{"formula": "TaHfC2", "sg": "R-3m", "xc": "Meep, on r2SCAN", "wire-grid extinction ratio at 365 nm [dB]": 27.9, "wire-grid transmittance at 365 nm [%]": 66}
{"formula": "ScCoSn", "sg": "Pnma", "xc": "Meep, on r2SCAN", "wire-grid extinction ratio at 365 nm [dB]": 28.9, "wire-grid transmittance at 365 nm [%]": 65}
{"formula": "strontium diazenide", "sg": "I4/mmm", "case": "gap: HSE06, wavelength: 365, period: 100, width: 30, height: 150", "xc": "Meep, on r2SCAN", "wire-grid extinction ratio at 365 nm [dB]": -5.4, "wire-grid transmittance at 365 nm [%]": 18}
{"formula": "BaZn2Sb2", "sg": "Pnma", "case": "gap: HSE06, wavelength: 365, period: 100, width: 30, height: 150", "xc": "Meep, on PBEsol", "wire-grid extinction ratio at 365 nm [dB]": 35.9, "wire-grid transmittance at 365 nm [%]": 66}
{"formula": "BiInTi6", "sg": "Pm-3", "xc": "Meep, on r2SCAN", "wire-grid extinction ratio at 365 nm [dB]": 27.3, "wire-grid transmittance at 365 nm [%]": 66}
{"formula": "In2TiMg", "sg": "P4/mmm", "xc": "Meep, on r2SCAN", "wire-grid extinction ratio at 365 nm [dB]": 36.1, "wire-grid transmittance at 365 nm [%]": 66}
{"formula": "Sn3Pd4Sr2", "sg": "Cmce", "case": "gap: HSE06, wavelength: 365, period: 100, width: 30, height: 150", "xc": "an index that was given by hand", "remark": "with an index that was given by hand", "wire-grid extinction ratio at 365 nm [dB]": 19.9, "wire-grid transmittance at 365 nm [%]": 64, "film's refractive index n at 365 nm": 1.90, "film's extinction coefficient k at 365 nm": 2.10}
{"formula": "NbTa2B4", "sg": "Immm", "xc": "Meep, on r2SCAN", "wire-grid extinction ratio at 365 nm [dB]": 31.7, "wire-grid transmittance at 365 nm [%]": 65}
{"formula": "Gd2OSe2", "sg": "Pnma", "xc": "Meep, on r2SCAN with the gap of HSE06", "wire-grid extinction ratio at 365 nm [dB]": 6.1, "wire-grid transmittance at 365 nm [%]": 87}
{"formula": "ZnSrSb2", "sg": "Pnma", "xc": "Meep, on r2SCAN", "wire-grid extinction ratio at 365 nm [dB]": 35.3, "wire-grid transmittance at 365 nm [%]": 64}
{"formula": "IrSc3Si3", "sg": "Pnma", "xc": "Meep, on r2SCAN", "wire-grid extinction ratio at 365 nm [dB]": 29.0, "wire-grid transmittance at 365 nm [%]": 65}
{"formula": "Ag2Rb3F6", "sg": "I4/mmm", "xc": "Meep, on r2SCAN", "wire-grid extinction ratio at 365 nm [dB]": 0.1, "wire-grid transmittance at 365 nm [%]": 95}
{"formula": "Sc3BiTe2", "sg": "R-3m", "xc": "Meep, on r2SCAN+rVV10", "wire-grid extinction ratio at 365 nm [dB]": 22.2, "wire-grid transmittance at 365 nm [%]": 68}
{"formula": "Cr2AgSe4", "sg": "Fd-3m", "xc": "Meep, on r2SCAN", "wire-grid extinction ratio at 365 nm [dB]": 23.7, "wire-grid transmittance at 365 nm [%]": 67}
{"formula": "Hf5C4N", "sg": "C2/m", "xc": "Meep, on r2SCAN", "wire-grid extinction ratio at 365 nm [dB]": 21.8, "wire-grid transmittance at 365 nm [%]": 67}
{"formula": "Fe2ThGe2", "sg": "I4/mmm", "xc": "Meep, on r2SCAN", "wire-grid extinction ratio at 365 nm [dB]": 28.6, "wire-grid transmittance at 365 nm [%]": 65}